With r2SCAN, we obtain for orthorhombic B2 Ru2 Zn1 (space group No. 65) a bulk modulus K of 217 GPa.
With r2SCAN+U, we obtain for rhombohedral copper cobalt gallium oxide (Cu<sub>4</sub>Co<sub>3</sub>GaO<sub>8</sub>) (space group R-3m, no. 166) a magnetic moment of 0.00 Bohr magnetons per atom.
Calculations on rhombohedral Ge<sub>2</sub>Ta<sub>2</sub>O<sub>9</sub> (space group R-3c, no. 167) (temperature: 300, grain: 20) with HSE06 yield a lattice thermal conductivity along the most conductive direction at 300 K from the Boltzmann transport equation with HSE06 of 9.66 W/m·K, an average isotopically pure lattice thermal conductivity at 300 K (BTE, HSE06) of 8.56 W/m·K, a fraction of the scattering of heat-carrying phonons arising from four-phonon (4ph) processes in an HSE06 Boltzmann transport calculation at 300 K of 5.0 %, a κ-weighted median phonon MFP (HSE06, BTE, 300 K) of 107.5 nm, an aa component of the lattice thermal conductivity tensor at 300 K (phonon Boltzmann equation, DFT-HSE06) of 7.96 W/m·K and a κ<sub>L</sub> along b at 300 K (BTE, HSE06) of 7.96 W/m·K.
Calculations on monoclinic SiAsPS<sub>6</sub> (space group Cc, no. 9) with r2SCAN+rVV10 yield a mean atomic volume of 23.9 Å³ per atom.
Calculations on the (0001) surface of Ca3Ta4N8 (space group R-3m) with r2SCAN yield a γ<sub>surf</sub> of 1.33 J m-2.
With r2SCAN+U, we obtain for tetragonal lead hafnium vanadium oxide (PbHfV<sub>2</sub>O<sub>8</sub>) (space group I-4, no. 82) a magnetic moment of 0.00 Bohr magnetons per atom.
With r2SCAN with the coupling to phonons, we obtain for rhombohedral vanadium gallium carbide (V<sub>5</sub>Ga<sub>2</sub>C<sub>3</sub>) (space group R-3m, no. 166) a Sommerfeld constant from r2SCAN with any spin-orbit coupling correction included of 14.17 mJ/(mol K²).
With Boltzmann equation in PBEsol, we obtain for rhombohedral Al<sub>6</sub>Ca<sub>2</sub>SrBa<sub>6</sub>O<sub>18</sub> (space group R-3m, no. 166) (temperature: 600) an average fractional linewidth Γ/ω at T = 600 K from the phonon BTE with PBEsol force constants of 11.10 %.